Computed values

- gaseous Ni(NH2)2, name: diamidonickel: B2GP-PLYP-D3(BJ)//ωB97X-D3(BJ) (remark: not checked against measurements; a ground state's spin is unsure) IP_ad 8.53 eV
- gas-phase ion-pair formation e⁻ + InH(OMe)2 → InH(OMe)⁻ + OCH3⁺ (rearranged) + e⁻: B2GP-PLYP-D3(BJ)//ωB97X-D3(BJ) (remark: not checked against measurements) thermochemical threshold at 0 K 8.51 eV
- methylated amorphous SiO2 with 2.8 Si-CH3/nm² and 1.4 OH/nm² (model of SiOCH), reaction O-H* + SiH3Cl → O-SiH3* + HCl, 1.45 nm² cell, gas at 10 Pa: transition-state theory on rev-vdW-DF2//r2SCAN+rVV10 (remark: this method missed its lab check on sticking probabilities; one patch of a glass that a learned potential made; the slab may have a lower form) Arrhenius activation energy of the surface reaction starting from the adsorbed state at 250 °C 1.05 eV, log10(k/s⁻¹) from the adsorbed state at 250 °C 1.3, log10 kr (reverse reaction, kr in s⁻¹) at 250 °C 0.7, log10 of the reaction probability per impingement at T = 250 °C -10.9
- the second transition state in the aqueous oxidation of the Si-Si bond of Si(SiH3)2(OH)-SiH3 (a cluster model of silicon) by H2O2, 6 further explicit waters, etchant at 1 mol/L, multistep oxidation; at this point: Si-O forms, Si-Si breaks, O-O breaks and 2 H transfers: B3LYP-D4/C-PCM Si(central)–Si(leaving) bond length 2.495 Å, magnitude of the imaginary wavenumber 369 cm-1
- Pt in No. 225, fluorine interstitial, most stable site, F next to 4 Pt, F taken from F2 gas: RPBE on rescaled r2SCAN geometries (remark: not checked against measurements; run without spin, though r2SCAN would give the crystal moments) solution energy E_sol excluding zero-point energy 2.63 eV, zero-point-corrected dissolution energy (zero-point term from r²SCAN) 2.66 eV
- bare TiN(100) surface, reaction benzotriazole → C6H5N3* (with its ring open), 1.16 nm² cell, gas at 10 Pa: transition-state theory on optB88-vdW//r2SCAN+rVV10 (remark: r2SCAN+rVV10 missed its lab check on sticking probabilities) Arrhenius activation energy of the surface reaction starting from the adsorbed state at 250 °C 0.18 eV, log10(k/s⁻¹) from the adsorbed state at 250 °C 11.4, log10 kr (reverse reaction, kr in s⁻¹) at 250 °C 6.4, log10 of the one-way (forward) rate per site in s⁻¹ at 250 °C, with no reverse reaction 4.3
- Mo at the Σ5 (310)[001] symmetric tilt grain boundary of Cu (fcc), substituting for Cu, 4.95 solute atoms per nm²: PBEsol (remark: the functionals differ on the solute's moment) moment on the Mo solute atom 0.00 μ_B
- the gas-phase dissociative ionization e⁻ + GaH3(NCMe) → GaH2(NCMe) + H⁺ + 2 e⁻, NCMe: acetonitrile: ωB97M-V//ωB97X-D3(BJ) (remark: not checked against measurements) thermochemical threshold at 0 K 16.95 eV
- amorphous Si3N4 with 4.3 NH2 and 4.3 NH per nm², carrying the product of Ru(chd)(CO)3 → Ru(chd)(CO)2* + CO, reaction Ru(chd)(CO)2* + H2 → RuH(CO)2(chd·H)* (and then RuC8H10O2 leaves to the gas), 1.16 nm² cell, gas at 10 Pa: transition-state theory on r2SCAN+rVV10 (remark: not checked against measurements; its edge-sharing tetrahedra may be unusually reactive; one patch of a glass that a learned potential made; the slab has a lower form) log10(ν / s⁻¹) of the reaction out of the adsorbed state at 250 °C 12.0, log10(k/s⁻¹) from the adsorbed state at 250 °C 3.8
- HfAl in No. 63, Hf on Al's site paired with one Al vacancy: r2SCAN (remark: not checked against measurements; a lower path may exist; uses lower magnetic states in which it wasn't relaxed) migration volume ΔVm along [010] 4.8 Å3, Vineyard attempt frequency along b 19 THz, unstable-mode frequency (magnitude) at the saddle point for diffusion along the b axis 1.6 THz
- bare Ru(0001) slab, surface Ru atom (bonded to 9 Ru, and to Cl of the adsorbate; level with the adsorbate-free surface's top heavy atom; one of 7 alike) beside reacted Si2Cl6 (split into ClSi (on Ru), 3 × Cl (on Ru) and Cl2Si (on Ru)), coverage 0.99 per nm²: RPBE ΔSCF on r2SCAN+rVV10 geometries (remark: its lab check passed, but had no case like this; other products may be lower) binding energy of the Ru 3d5/2 photoemission line (zero at the Fermi level, calibrated using one measured line) 279.72 eV, Ru 3d5/2 relative binding energy (substrate line set to zero) -0.27 eV
- amorphous HfO2 on amorphous Al2O3, Hf atom (bonded to 6 O at 1.98 to 2.65 Å and 1 Al at 2.90 Å; 1.8 Å from the defect's centre; 0.3 Å into the amorphous HfO2 from the interface) at an O vacancy (charge 0; 0.5 Å into the amorphous Al2O3 from the interface) in a stack: r2SCAN ΔSCF on HSE06 geometries (remark: atoms' shifts narrowly missed their lab check; one small model of the interface; the frozen core made Hf's shifts 21% too large in test molecules) Hf 4f XPS peak shift toward higher binding energy from the average position inside the amorphous HfO2 before the defect is introduced 0.00 eV
- polar orthorhombic (Pca21) ZrO2 with La on 6.25% of the cation sites and Ta on 6.25% of the cation sites, stress-free, one quasi-random Zr28La2Ta2O64 cell, uniform polarization reversal through the tetragonal structure: LDA (remark: the same calculation in r2SCAN+rVV10 missed its lab check; probably an upper bound; real films switch at far lower fields) intrinsic Ec from the steepest slope of the path (forward) 8.0 MV/cm, intrinsic coercive field for backward switching, from the steepest slope of the energy path 9.0 MV/cm
- gaseous BaI, name: barium monoiodide: PBE0-D3(BJ)//ωB97X-D3(BJ) (remark: not checked against measurements; the neutral has a lower form) vertical ionisation energy (VIE) 4.96 eV, adiabatic EA 1.04 eV
- amorphous In-Ga-Zn-O (In:Ga:Zn = 4:2:3), O atom (bonded to 1 In, 1 Ga and 2 Zn; 2.94 Å from the defect) at an O vacancy holding two H (charge +2; as one H on metal and a hydroxyl; the missing O was bonded to 2 In and 2 Ga; nearest metals Ga at 1.8 Å, Ga at 2.2 Å, In at 2.4 Å, In at 2.5 Å and Zn at 3.5 Å): r2SCAN (remark: such values missed their lab check; a learned potential made the glass) ¹⁷O quadrupolar coupling constant C_Q 4.79 MHz, EFG tensor asymmetry 0.19
- clean monoclinic HfO2(-111) surface, band of the Hf-Cl stretch of Cl bonded to Hf (one mode per cell) at the reacting site after the step HfCl4 → HfCl3* + Cl*, 1.3 nm² cell: rev-vdW-DF2 (remark: such values missed their lab check in r2SCAN+rVV10; the product may have lower forms) vibrational frequency in the harmonic approximation 389 cm-1
- dissociative electron attachment to gas-phase SiHClI2 yielding I⁻ and SiHClI: B2GP-PLYP-D3(BJ)//ωB97X-D3(BJ) (remark: not checked against measurements) thermochemical threshold at 0 K 0.12 eV
- a-InGaZnO4 model prepared by cooling at 270 K/ps, In atom (bonded to 6 O at 2.12 to 2.32 Å), defect-free, quenched sample 2: r2SCAN (remark: such values missed their lab check, which had only other elements; a learned potential made the glass) C_Q (e²qQ/h) of ¹¹⁵In -144 MHz, EFG tensor asymmetry 0.86
- gas-phase reaction Ta(NMe2)4 → Ta(NMe2)3 + NMe2: a collision-limit estimate on r2SCAN-D4//PBE0-D3(BJ) (remark: not checked against measurements) upper limit of log10 k∞ (k∞ in s⁻¹) at 200 °C -17.2, upper limit of log10 k∞ (k∞ in s⁻¹) at 300 °C -10.8, upper limit of log10 k∞ (k∞ in s⁻¹) at 400 °C -6.4
- the aqueous cleavage of the Si-C bond of Si(OH)3-C(SiH3)3 (a cluster model of SiC or SiCO) by HF, 3 further explicit waters, etchant at 1 mol/L, associative path: r2SCAN-D4/SMD//B3LYP-D4 (remark: this method missed its lab check; the change with temperature is unreliable; rough, as its top isn't a saddle) log10 of the per-bond transition state theory rate in s⁻¹ at 80 °C in 1 M etchant -2.2
- free pair of neutral oxygen and platinum atoms, lowest electronic state found, spin-unrestricted: scalar-relativistic r2SCAN excess of α over β electrons at an interatomic distance of 0.5 Å 2, excess of α over β electrons at an interatomic distance of 0.6 Å 2, excess of α over β electrons at an interatomic distance of 0.7 Å 2, excess of α over β electrons at an interatomic distance of 0.8 Å 2, excess of α over β electrons at an interatomic distance of 0.9 Å 2, excess of α over β electrons at an interatomic distance of 1 Å 2
- dimer-reconstructed (100) face of Si0.5Ge0.5 with OH bound to each dimer's silicon atom and H to its germanium partner, alternating sides along the row, etch step (*Ge)2(*GeH)Si(OH) + HBr(g) → (*Ge)2(*GeH)SiBr + H2O(g) (HBr replacing OH), at the Si that starts bonded to O at 1.66, Ge at 2.39, Ge at 2.39 and Ge at 2.46 Å, whose 1.66 Å bond breaks, 1.22 nm² cell: r2SCAN+rVV10 (remark: its k-points omit Γ, so the gap may be too wide; one random arrangement of the alloy) E_LUMO − E_vac of the slab (after the step, any gaseous product desorbed) -3.39 eV
- bare Ir(111) slab, O atom (in OH; bonded to H, and to 2 Ir of the surface) of the adsorbed product of the step H2O → OH* + H* (H2O dissociates at a bond to H), coverage 0.98 per nm²: r2SCAN ΔSCF on r2SCAN+rVV10 geometries (remark: not checked against measurements; the product may have lower forms) oxygen 1s core-electron binding energy shift (ΔCEBE) from O bonded to 2 H in gaseous H2O, after addition of the work function of the surface without adsorbate -3.73 eV, initial-state (IS) shift of the O 1s core-electron binding energy from that of O attached to 2 H in gaseous H2O, corrected by adding the adsorbate-free surface's work function 1.93 eV, screening contribution to the O 1s binding energy shift with respect to O bound to 2 H in gaseous H2O, with the work function of the adsorbate-free surface added -5.66 eV
- ZrO2 (polar orthorhombic, No. 29) doped with La and Nb on 3.12% and 3.12% of the cation sites respectively, stress-free, one quasi-random Zr30LaNbO64 cell, uniform polarization reversal with oxygen crossing the cation planes, through Pbcm: HSE06 on r2SCAN+rVV10 geometries (remark: not checked against measurements) energy barrier to polarisation reversal, ΔEb 157.4 meV per formula unit
- gas-phase electron-impact dissociative ionization GeCl3(OCH2CF3) + e⁻ → GeCl2(OCH2CF3)⁺ (rearranged) + Cl + 2e⁻: PBE0-D3(BJ)//ωB97X-D3(BJ) (remark: not checked against measurements) thermochemical threshold at 0 K 11.77 eV
- the gas-phase dissociative electron attachment e⁻ + PH2(OiPr) → PH(OiPr)⁻ + H: B2GP-PLYP-D3(BJ)//ωB97X-D3(BJ) (remark: not checked against measurements) thermochemical threshold at 0 K 2.44 eV
- P42/nmc ZrO2 containing 6.25 cation% La, 6.25 cation% Ga and compensating vacancies on 3.12% of O sites, stress-free, one quasi-random Zr28La2Ga2O62 cell: r2SCAN+rVV10 (remark: this method missed its lab check; the polar phase is strongly distorted) E − E_Pca2_1 -34.0 meV per formula unit
- the gas-phase dissociative ionization e⁻ + Si(CF3)Cl → Si(CF3)⁺ (rearranged) + Cl + 2 e⁻: ωB97M-V//ωB97X-D3(BJ) (remark: not checked against measurements) thermochemical threshold at 0 K 10.95 eV
- gaseous SbO, name: antimony monoxide: ωB97M-V without VV10//ωB97X-D3(BJ) (remark: not checked against measurements) mean electronic polarisability at zero frequency 6.39 Å3
- gas-phase reaction Rh(MeCp)(cod) + NH3 → Rh(NH2)(cod) + MeCpH, cod: 1,5-cyclooctadiene: ωB97M(2)//PBE0-D3(BJ) (remark: not checked against measurements) ΔH(298 K) of reaction 239.3 kJ/mol
- Os in No. 194, free-standing 0.55 nm diameter [10-10] nanowire, 8 atoms per repeat: r2SCAN (remark: not checked against measurements; magnetic here, unlike the bulk, perhaps spuriously) energy per atom relative to the bulk crystal at 0 K 2.490 eV per atom, excess energy normalized by the nominal surface area at 0 K 3.90 J/m^2
- Co in No. 225, free-standing 0.61 nm diameter [110] nanowire, 7 atoms per repeat, 300 K, current along the wire: RPBE on rescaled PBEsol geometries (remark: not checked against measurements; a lower magnetic state may have been missed) ballistic Landauer conductance at μ − EF = -0.2 eV 5.98 G₀, ballistic Landauer conductance at μ − EF = -0.1 eV 6.82 G₀, ballistic Landauer conductance at μ − EF = +0.1 eV 7.03 G₀, ballistic Landauer conductance at μ − EF = +0.2 eV 7.05 G₀